formula	symmetry	system	functional	remark	result
otherwise hydrogen-terminated diamond(110)	-	reaction CH3* → CH3(g) (desorption of a radical) at a surface C atom, next to an H-covered C atom, in-plane cell area 1.07 nm²	HSE06-D3(BJ)//r²SCAN+rVV10	not checked against measurements	desorption energy 2.97 eV
HF-induced Si–Si bond scission in the silicon model cluster SiH(SiH3)2–SiH3 in the aqueous phase	-	1 extra explicit H2O, 1 M etchant, associative mechanism	ωB97M-V/SMD//B3LYP-D4	this method missed its lab check	electronic energy change on forming the reactant complex from the isolated reactants -11.4 kJ mol⁻¹; electronic energy ΔE of transition state 1 (hydrogen transfer and Si–F bond formation) referenced to the free reactants 105.1 kJ mol⁻¹; electronic energy of the adduct intermediate relative to the separated reactants 94.2 kJ mol⁻¹; ΔE(TS2) relative to separated reactants, Si-Si bond cleavage with H transfer 109.0 kJ mol⁻¹; relative electronic energy of the product complex (separated reactants set to zero) -82.4 kJ mol⁻¹
aqueous cleavage of the Si-N bond of Si(NH2)2(OH)-NH2 (a cluster model of silicon nitride) by the HO2⁻ anion with its O-O bond intact	-	associative attack at 1 molar etchant, with 3 more water molecules included explicitly	ωB97M-V/SMD//B3LYP-D4	this method missed its lab check	complexation free energy at 25 °C (reactant complex minus separated reactants) 5.0 kJ mol⁻¹; G(TS1) − G(separated reactants) for Si–O formation at 25 °C 38.2 kJ mol⁻¹; ΔG(INT1, adduct) at 25 °C relative to separated reactants 18.9 kJ mol⁻¹; Gibbs energy ΔG of transition state 2 (transfer of hydrogen) relative to the infinitely separated reactants at 25 °C 33.2 kJ mol⁻¹; Gibbs free energy of the second intermediate (adduct) relative to the separated reactants at 25 °C 8.0 kJ mol⁻¹; Gibbs energy ΔG of transition state 3 (hydrogen transfer step) with respect to infinitely separated reactants at 25 °C 15.1 kJ mol⁻¹
hydrogen-occupied oxygen vacancy (one H) in a-In-Al-Zn-O, metal atomic ratio In:Al:Zn = 3:1:2	-	sample size 12 (sites that can act as electron traps), Fermi level at EC	HSE06 hybrid DFT	a learned potential made the glass; not checked against measurements	proportion of sites with equilibrium charge state +1 100 %
the reaction SiH3CH3* → SiH2CH3* + H* on Si-terminated tetragonal MoSi2(112) precovered with 4.0 PF3 per nm²	-	1.24 nm² cell	optB88-vdW//rev-vdW-DF2	the same calculation in rev-vdW-DF2 missed its lab check on clean surfaces' barriers; the layer has a lower arrangement that the search missed; the surface itself rearranges; counts from the reactant's rearranged layer; the top may be too high, as its layer is in a higher form than the reactant's; the search may have missed a lower arrangement of the layer; only an estimate, as no saddle converged; it binds differently on the clean surface	ETS(covered) − ETS(clean), both relative to the gas phase 0.38 eV
Fe substituting for Zn at the 180° domain wall on (21-30) in wurtzite ZnO	-	IDB* inversion domain boundary, kinks every 2½ unit cells, wall step by motion of these kinks, defect charge +1, 1 defect per 89 Å² of wall	HSE06 on r²SCAN+rVV10 geometries	not checked against measurements	DW migration barrier, defect-free, same wall area 0.486 eV
Mg in place of one Ta atom 0.6 Å below the N-terminated ε-TaN(10-11) surface	-	-	RPBE on rescaled rev-vdW-DF2 geometries	the same calculation in rev-vdW-DF2 missed its lab check on pure metals	formation energy of substitutional Mg on the Ta site (referenced to the elemental solids) -0.08 eV; energy of the impurity at this site relative to the same kind of site 3.7 Å deep (negative means more stable here) -1.23 eV
cubic RuTi	Pm-3m	Ta diffusion by exchange with a vacancy, Ti-site species + V_Ti pair, chemical-potential range cut off by elemental precipitation or spontaneous vacancies, stability against other compounds not imposed	optB86b-vdW on r²SCAN geometries	the same calculation in r2SCAN missed its lab check; diffusion in real samples may be far faster	Ru-rich activation energy for diffusion via equilibrium vacancies 5.06 eV; Ti-rich activation energy for diffusion via equilibrium vacancies 6.59 eV
Sr-doped polar orthorhombic (Pca2_1) HfO2 with Sr on 3.12% of cation sites, compensating vacancies on 1.56% and uncompensated vacancies on 1.56% of the O sites	-	zero stress, single Hf31SrO62 SQS, homogeneous polarization switching via the tetragonal phase	HSE06 on r²SCAN+rVV10 geometries	not checked against measurements; the tetragonal structure is distorted	switching barrier Eb 65.0 meV per formula unit
Pca2_1 Hf0.5Zr0.5O2(111) ferroelectric capacitor with Ir(111) electrodes under short-circuit boundary conditions	-	6 cation planes thick, ordered alloy, fcc Ir strained to fit the film, abrupt single-domain model, polarization counted from cubic fluorite, with 1/2 O removed and 1/2 F added for each outermost cation at its top interface, polarized away from the top interface, planes counted from the interface that the polarization points away from	r²SCAN+rVV10	not checked against measurements	out-of-plane polar offset Δz(cation–anion) at cation plane 2 0.18 Å; out-of-plane polar offset Δz(cation–anion) at cation plane 3 0.19 Å; out-of-plane polar offset Δz(cation–anion) at cation plane 4 0.19 Å; out-of-plane polar offset Δz(cation–anion) at cation plane 5 0.18 Å; out-of-plane polar offset Δz(cation–anion) at cation plane 6 0.25 Å
HfAl2O5 glass	-	one triplet O2 molecule, at the bottleneck in one periodic cell, closest contact 1.92 Å between O of the gas and Al of the glass, opening centred 1.74 Å from the nearest atom of the undisturbed structure	r²SCAN+rVV10	not checked against measurements; a learned potential made the glass; bonds of the glass change; the search can miss sites where the gas takes an electron or reacts; for the intact gas, which may also react with the glass; what the saddle joins is unconfirmed; the gas is partly an ion, which semilocal DFT favours; some of the gas's spin passes to the glass; one of the path's saddles is unconfirmed, so the barrier may be too low; a lower path may be missing; the top is approximate, as no saddle converged	activation energy for permeation, from the gas phase to the top of the easiest path through the glass 4.23 eV; overall diffusion barrier along the optimal minimum-energy path (MEP) through the glass, referenced to the lowest-energy site 4.05 eV; zero-point energy (ZPE) correction to the energy barrier for permeation 0.08 eV
amorphous In-Ga-Zn oxide (In:Ga:Zn = 1:1:4)	-	Ga atom (bonded to 4 O at 1.79 to 1.86 Å), defect-free, quenched sample 5	r²SCAN with semicore states	such values missed their lab check; a learned potential made the glass	⁷¹Ga quadrupole coupling C_Q (eQV_zz/h) -15.9 MHz
Si0.5Ge0.5(100)-(2×1), with one H on each dimer atom, then modified (added HF: 3.3 per nm²)	-	recoil ejection of GeHSiF3 from the surface, kick along the outward normal to the group GeHSiF3 as a whole, which has 2 Ge-Ge bonds to the surface and whose Ge lies 3.13 Å below the highest atom, 1.22 nm² cell at 0 K, one trajectory after a recoil of 6.279 eV	r²SCAN molecular dynamics	-	change in GeHSiF3 height from 0 to 316.3 fs 3.50 Å
free-standing (010) slab of nonpolar orthorhombic (Pbcn) HfO2 with 6 cation layers	-	H2O adsorbed on both surfaces at 2 per 25 Å² each, indexed to lattice parameters 4.9, 5.7 and 5.2 Å	one-shot HSE06 on r²SCAN+rVV10 orbitals and geometries	not checked against measurements	bulk energy of the parent phase with respect to monoclinic P21/c bulk 65.4 meV per cation
MgO	-	C replacing O, +4 charge state, C_3v configuration	RPBE at r²SCAN's lattice	-	average distance between the defect C atom and 3 neighboring O atoms 1.477 Å
amorphous SiO2 with 4.1 OH/nm²	-	band of the bend of OH bonded to Si (mixed with the Si-O stretch of OH bonded to Si; the lower in wavenumber of 2 such; 2 modes per cell) at the reacting site after the step O-H* + (O)2Hf(C5H5)(NMe2)* → (O)3Hf(C5H5)* + HNMe2 (earlier: HfCp(NMe2)3 binds at O-H and loses NMe2 as HNMe2, then the grafted group loses NMe2 as HNMe2 to another O-H), lateral cell size 1.5 nm²	rev-vdW-DF2	such values missed their lab check in r2SCAN+rVV10; one small patch, and a learned potential made the glass; the product may have lower forms	mean harmonic wavenumber weighted by IR intensity 856 cm⁻¹